Computed values

* substrate-free Hf0.5Zr0.5O2 film with a thickness of 8 cation layers, cut parallel to the (011) plane of the polar Pca21 crystal, [001] polar axis, Hf and Zr on alternating atomic planes, pristine surfaces identified by the unrelaxed slab's polarization: LDA on r²SCAN+rVV10 geometries (remark: not checked against measurements; the film left that phase as it relaxed, and what it became depends on the search) slab energy in excess of the bulk crystal divided by the total area of both surfaces 1.529 J/m^2, E_rel (reference: bulk monoclinic P21/c) 490.4 meV per cation, vacuum level difference between the polar faces (positive minus negative) 0.00 eV
* free-standing ZrO2(111) (cubic P-43m parent phase, thickness of 5 cation layers), 45 Å² surface cell, 1 HF added to each of the top and bottom faces: LDA on r²SCAN+rVV10 geometries (remark: not checked against measurements; the film left that phase as it relaxed, and what it became depends on the search) slab energy in excess of the bulk crystal and free HF at 0 K, divided by the total area of both surfaces 0.476 J/m^2, E_rel w.r.t. monoclinic P21/c bulk and HF(g) at 0 K 199.0 meV per cation
* substrate-free HfO2 film with a thickness of 8 cation layers, cut parallel to the (111) plane of the polar Pca21 crystal, c as the polar axis, unpassivated: r²SCAN on r²SCAN+rVV10 geometries (remark: not checked against measurements; includes the effect of the field from its faces' net charge) slab energy in excess of the bulk crystal divided by the total area of both surfaces 1.610 J/m^2, E_rel (reference: bulk monoclinic P21/c) 343.8 meV per cation
* a free-standing (0001) film of 6 cation layers cut from wurtzite (P63mc) AlN, 2×2 cell, with 2 × (OH⁻ added on the positive face and H⁺ added on the negative face) per 33 Å² cell: LDA on r²SCAN+rVV10 geometries (remark: not checked against measurements; unsure, as the film's gap is nearly or fully closed in r2SCAN+rVV10; includes the effect of the field from its faces' net charge) slab energy in excess of the bulk crystal and free H2O at 0 K, divided by the total area of both surfaces 0.816 J/m^2, relative energy (bulk P63mc wurtzite plus free H2O at 0 K set to zero) 141.4 meV per cation, energy of reaction of the pristine film with H2O, per charge pair formed on its faces (negative if exothermic) -6.022 eV